Simulation summary

Crystal; Space group; Case; experiment; Theory; Formation energy [eV atom⁻¹]
TiReO4; C2/m, monoclinic; -; -; DFT (r2SCAN); -2.44
Cu4Ga; I4/m; -; -; DFT (r2SCAN); -0.08
SrMn4Bi5; P63/mmc, hexagonal; -; -; DFT (r2SCAN); -0.21
Ru3Ir; P63/mmc, hexagonal; -; -; DFT (r2SCAN); -0.06
LaHg; Cmcm, orthorhombic; -; -; DFT (r2SCAN); -0.56
stannite copper cadmium tin selenide; -; -; -; r2SCAN+rVV10; -0.43
Li2LuBe2As3; R-3m, rhombohedral; -; -; r2SCAN+rVV10; -0.70
BaSr2Ag2; Cmmm, orthorhombic; -; -; DFT (r2SCAN); -0.22
BaNb2O6 (barium metaniobate); Pmma, orthorhombic; -; -; DFT (r2SCAN); -3.08
Cs2BaBr4; I-42d, tetragonal; -; -; DFT-PBE; -1.97
TlP6Cl; Pc, monoclinic; -; -; DFT (LDA); -0.20
BaSrZnWO6; F-43m, cubic; -; -; DFT (r2SCAN); -2.69
Eu2YBe2Si4; P-3m1, trigonal; -; -; DFT (r2SCAN); -0.57
NaLi2AlH6; P-3, trigonal; -; -; DFT (r2SCAN); -0.31
KMgVO4 (potassium magnesium vanadate); R-3, rhombohedral; -; -; DFT (r2SCAN); -2.71
BeTaN2; P63mc, hexagonal; -; -; DFT (r2SCAN); -1.11
Ca4CdSb4; Cmce, orthorhombic; -; -; r2SCAN+rVV10; -0.94
Hg2SO4 (mercury(I) sulfate); P2, monoclinic; no spin; Hg2SO4 (P2/c): formation enthalpy -176.5 kcal/mol (291 K); DFT (r2SCAN); -0.98
Th6Ni5Bi5Sb3; P1; -; -; DFT (r2SCAN); -0.84
Hf3Zr2MnSb3; P63/mcm; -; -; r2SCAN+rVV10; -0.54
Tl2HgSnTe4; I-42m, tetragonal; -; -; HSEsol; -0.28
Mn2Co4BeSi; P4/mmm, tetragonal; -; -; DFT-PBE; -0.29
K2Pt3O8; C2/m, monoclinic; -; -; r2SCAN+rVV10; -0.93
KAuBr4; P21/c, monoclinic; -; -; DFT (r2SCAN); -0.86